First-principles data

ordered Mg0.5Zn0.5S (Pmn2_1, orthorhombic) by ensemble Monte Carlo (on r²SCAN's valleys corrected by HSE06) → mean velocity of electrons over their first 50 nm at 100 kV/cm 1.57 10⁷ cm/s, drift velocity of electrons at 100 kV/cm 1.75 10⁷ cm/s